Simulation summary

CCSD(T)//PBE0-D3(BJ) predicts that the gas-phase reaction Ga(vinyl)Cl2 → GaHCl2 + C2H2 (remark: not checked against measurements) has a heat of reaction at 298 K (ΔH, negative if exothermic) of 174.3 kJ mol⁻¹.
r2SCAN+rVV10 gives AlCl3 on the bare surface of amorphous InGaZnO4 (not dissociated, surface concentration 0.86E14 cm-2) (remark: one small patch, and a learned potential made the glass) a shortest Cl_ads–In_surf bond distance of 2.59 angstrom, a shortest Cl_ads–Zn_surf bond distance of 2.24 angstrom, a shortest Al_ads–O_surf bond distance of 1.82 angstrom and a largest change in aluminum-chlorine bond length on adsorption of 0.366 angstrom.
PBE0-D3(BJ)//ωB97X-D3(BJ) predicts that the gas-phase dissociative ionization e⁻ + SiH(NEt2) → Si(NEt2) + H⁺ + 2 e⁻ (remark: not checked against measurements) has a thermodynamic threshold (T = 0 K) of 16.69 eV.
r2SCAN-D4//ωB97X-D3(BJ) gives the gas-phase dissociation TeCl(OiPr) → Te(OiPr) + Cl (remark: not checked against measurements) a bond dissociation energy at 0 K of 2.76 eV.
r2SCAN+rVV10//rev-vdW-DF2 gives Al(CH3CH(CH2)CH3)2(iPr-amd) adsorbed on Al-terminated θ-CuAl2(001) (iPr-amd: N,N'-diisopropylacetamidinate) (remark: the same calculation in rev-vdW-DF2 missed its lab check) an adsorption energy (negative values indicate binding) of -1.09 eV and a ΔE_form (ref. Al(s), CH4(g), NH3(g), H2(g)) of 10.92 eV.
ωB97X-D3(BJ) gives gaseous Sn(iPr)(NMe2)3 (name: tris(dimethylamido)(isopropyl)tin) a ZPE of 9.265 eV.
r2SCAN-D4//ωB97X-D3(BJ) predicts that dissociative electron attachment to gas-phase FeI2(CO)4 yielding I⁻ and FeI(CO)4 (remark: not checked against measurements) has a thermodynamic threshold (T = 0 K) of -1.53 eV.
r2SCAN ΔSCF on r2SCAN+rVV10 geometries gives a C atom (in C14H17Ru; bonded to 3 C and Ru; one of 2 alike) of the adsorbed product of the step Ru(EtCp)2 → C14H17Ru* + H* (Ru(EtCp)2 dissociates at a C-H bond of an ethyl's CH3) on 0.25 ML O(hcp)/Ru(0001)-(2×2) (coverage 0.99 × 10¹⁴ cm⁻²) (remark: its lab check passed, but had no case like this; the product may have lower forms; the hole is probably overscreened in this small cell) a C 1s BE (vs. EF, one-point calibration to experiment) of 284.77 eV.
scalar-relativistic r2SCAN gives an isolated pair of neutral Ar and Y atoms (lowest electronic state found, the interaction energy over the bare nuclei's repulsion) (remark: not checked against measurements) a screening function φ(0.25 Å) of 0.190, a screening function φ(0.3 Å) of 0.150, a screening function φ(0.35 Å) of 0.122, a screening function φ(0.4 Å) of 0.0994, a screening function φ(0.45 Å) of 0.0795 and a screening function φ(0.5 Å) of 0.0644.
r²SCAN predicts that B on Ta's site in B-Ta2O5 [C2/c] has an unpaired electron number in the q = +4 state of 0.0, an unpaired electron number in the q = +3 state of 1, an unpaired electron number in the q = +2 state of 0.0, an unpaired electron number in the q = +1 state of 1, an unpaired electron number in the q = 0 state of 0.0 and an unpaired electron number in the q = -2 state of 0.0.
RPBE ΔSCF on r2SCAN+rVV10 geometries predicts that a C atom (in C3H9Si; bonded to 3 H and Si, and to Mo of the surface; one of 2 alike) of the adsorbed product of the step SiHMe3 → SiMe3* + H* on clean Mo(110) surface (coverage 0.89 × 10¹⁴ cm⁻²) (remark: not checked against measurements; the product may have lower forms) has a core-level C 1s binding-energy shift (relative to C bonded to 3 H and Si in gaseous SiHMe3, after adding the adsorbate-free surface's work function) of -1.51 eV.
rev-vdW-DF2//r2SCAN+rVV10 predicts that the reaction O-H* + O-ZnMe* → (O)2Zn* + CH4 (later ligand exchange; following O-H* + ZnMe2 → O-ZnMe* + CH4; the grafted Zn is bonded to one O of the surface) on amorphous SiO2 surface with an OH density of 4.1 nm⁻² (A = 1.45 nm² per surface cell) (remark: not checked against measurements; may be largely strain; one patch of a glass that a learned potential made) has a ΔE to the non-interacting products (reaction energy) of 0.11 eV, an energy of reaction to the adsorbed products (desorption not included) of 0.03 eV and a ΔE_des of the gaseous product of 0.08 eV.
r2SCAN-D4/SMD//B3LYP-D4 predicts that aqueous-phase hydrolytic Si–Br bond scission facilitated by NH3 in the Si(SiH3)3–Br cluster representing a halogen-etched Si surface (1 M etchant, +3 explicit H2O, direct reaction, no adduct formed) (remark: this method missed its lab check; rough, as its top isn't a saddle) has a free energy of activation ΔG_act (25 °C, max. rise from reactants or any prior minimum) of 31.3 kJ mol⁻¹ and a log10 of the per-bond transition state theory rate in s⁻¹ at 25 °C in 1 M etchant of 7.3.
r2SCAN ΔSCF on r2SCAN+rVV10 geometries gives a C atom (in CH3; bonded to 3 H, and to Si of the surface) of reacted AlMe2Cl (split into CH3AlCl2 (with Cl from the slab, with no bond to the surface) and CH3 (on Si)) on Si(100)-(2×1):Cl with Cl–Si–Si–Cl dimers (coverage 0.85 × 10¹⁴ cm⁻²) (remark: not checked against measurements; other products may be lower) a C 1s core-level shift with respect to C bound to 3 H and Al in gaseous dimethylaluminum chloride of -0.46 eV, an initial-state part of the C 1s shift (relative to C bonded to 3 H and Al in gaseous AlMe2Cl) of 1.63 eV and a final-state (screening) part of the C 1s shift (relative to C bonded to 3 H and Al in gaseous AlMe2Cl) of -2.09 eV.
HSE06 on r2SCAN geometries predicts that an O atom (neighbours Zn at 1.87 Å (which has 3 O), In at 2.17 Å (6 O), In at 2.20 Å (5 O), In at 2.25 Å (5 O); 2.56 Å from the defect) at an O vacancy (charge +2; the missing O was bonded to 2 In, 1 Ga and 1 Zn; nearest metals In at 2.4 Å, In at 2.5 Å, Zn at 2.6 Å, Ga at 2.8 Å and Zn at 2.9 Å) in amorphous 2:1:3 indium-gallium-zinc oxide (remark: such values missed their lab check; a learned potential made the glass; the sign means little, as η is near 1) has a NQCC C_Q for ¹⁷O of 1.97 MHz and an asymmetry parameter of the nuclear quadrupole interaction of 0.92.
r²SCAN predicts that the (31-42) twin boundary in titanium with the hexagonal close-packed structure (remark: not checked against measurements; r2SCAN puts another bulk phase lower; may depend on the cell's size; the boundary is a wide layer) has a Griffith work of fracture to the crystal's plain, relaxed surfaces of 3.39 J m-2.